Calculated properties

CRhTi2 (space group R-3m) | r2SCAN | plasma energy 4.22 eV | rms band velocity at the Fermi level 3.80 ×10⁵ m/s | resistivity–mean free path product (ρλ) 11.3 ×10⁻¹⁶ Ω m² | lowest free-carrier plasma energy 3.44 eV | maximum plasma energy ħω_p 4.57 eV | best-axis ρλ 9.99 ×10⁻¹⁶ Ω m²
Sr2Ir4SbAs3 (space group P-4m2) | r2SCAN | mean atomic volume 19.5 A^3/atom
CsI8Na2Np (space group P2/m) | r²SCAN+U | average atomic basin volume of cesium from Bader analysis 41.4 Å^3 | average atomic basin volume of sodium from Bader analysis 11.3 Å^3 | average atomic basin volume of neptunium from Bader analysis 21.3 Å^3 | average atomic basin volume of iodine from Bader analysis 53.9 Å^3
Br12Sn7Te (space group R-3) | r²SCAN+rVV10 | formation energy -0.71 eV per atom
MnNbO6Ta (space group P4_2nm) | r²SCAN+U | rate of change of the band gap with pressure -27.8 meV/GPa | computed ∂Eg/∂(ln V) 5.22 eV | computed volume deformation potential of the minimum direct band gap 5.22 eV | d ln M/d ln V 0.14 | modulus of hydrostatic compression 188 GPa
lithium hexafluoroarsenate (space group R-3) | r2SCAN | nearest-neighbour bond length d(As–F) 1.74 angstrom | nearest-neighbour bond length d(Li–F) 2.02 angstrom
Sr2AgF8 (space group Immm) | r2SCAN | mean atomic volume 13.2 A^3/atom
AgCuHf4 (space group P4/mmm) | r2SCAN | formation energy -0.13 eV per atom
LaMg3Ru (space group P2_1/m) | r2SCAN | average atomic basin volume of lanthanum from Bader analysis 24.7 Å^3 | average atomic basin volume of magnesium from Bader analysis 16.6 Å^3 | average atomic basin volume of ruthenium from Bader analysis 42.3 Å^3
C16H16N2O2 (space group P-1) | r²SCAN+rVV10 | N quadrupolar coupling constant CQ (absolute value) 3.08 MHz | maximum nitrogen nuclear quadrupole resonance (NQR) frequency 2.61 MHz
Mg2RhAu5 (space group Pbam) | r2SCAN | n(Rh 4d) per atom summed over filled states 8.8 | occupied Rh 4d band center relative to the Fermi level -1.82 eV | n(Au 5d) per atom summed over filled states 9.7 | occupied Au 5d band center relative to the Fermi level -4.93 eV
Cu2HfIn2Rh2Zr (space group P-4m2) | r2SCAN | absorption cross section per unit volume of a small sphere in water from 400 to 700 nm 13 μm²/μm³ | absorption cross section per unit volume of a small sphere in water from 700 to 1350 nm 6.3 μm²/μm³